First-principles data

When the (100) surface plane of monoclinic Ti₂NiP (P2₁/m) (9.1 Å thin film) is calculated with DFT-r2SCAN, the density of states within about 0.2 eV of the Fermi level is 0.969 states/eV per atom.

We ran DFT-HSE06 on rhombohedral Sc₆ReO₁₂ (R3̄) and found that its formation energy is -3.28 eV/atom.

We ran BEEF-vdW on monoclinic La₄BiAs₂ (P2₁/m) and found that its density of states within about 0.4 eV of the Fermi level is 0.870 states/eV per atom.

We ran r2SCAN+rVV10 on a freestanding sheet of alpha-RuI₃ (R3̄) (5-layer slab) and found that its work function is 5.56 eV.

When W_Mo in rhombohedral Mo₂CrMn₃ (R3̄m) (1 out of 8) is calculated with DFT-PBEsol, the density of states within about 0.4 eV of the Fermi level is 1.327 states/eV per atom, the net spin moment of the cell is 0.001 μB and the largest spin moment on one atom is 0.000 μB.

When the (101̄0) surface plane of hexagonal La₃AuGa₃Ge₂ (P6̄2m) (18.9 Å thin film) is calculated with HISS (remark: doubtful: it includes the strain energy of another functional's geometry), the surface energy is 0.80 J/m2.

We ran OFR2 on Mg substituting for In (7-fold site) in Pt3In4 (R-3m) (1 in 16) and found that its density of states within about 0.4 eV of the Fermi level is 0.407 states/eV per atom.

We ran BEEF-vdW on a freestanding sheet of rhombohedral NbV₃Te₈ (R3̄m) (1 monolayer) and found that its density of states within about 0.2 eV of the Fermi level is 0.583 states/eV per atom, its spin polarisation near the Fermi level is 39.25 % and its largest spin moment on one atom is 1.256 μB.

When hexagonal TiPdIn (P6₃/mmc) is calculated with PET-OMAD-S (machine-learned potential), the formation energy is -0.49 eV/atom.

When Te_S in trigonal HfZrCS (P3̄m1) (1 out of 8) is calculated with DFT-r2SCAN, the lattice constant a is 3.424 Å, the lattice constant c is 12.26 Å, the mean distance from the doped site to its 6 nearest neighbours is 2.801 Å and the change in volume per atom is 2.435 %.

When orthorhombic Sr₃AsSb (Pmmn) is calculated with DFT-PBEsol (remark: doubtful), the mean electronic relative permittivity is 9.541 and the long-wavelength refractive index (mean over directions) is 3.089.

We ran DFT-r2SCAN on the (100) surface plane of orthorhombic LaPtGa₂Al (Imm2) (8.5 Å thin film) and found that its work function is 3.90 eV.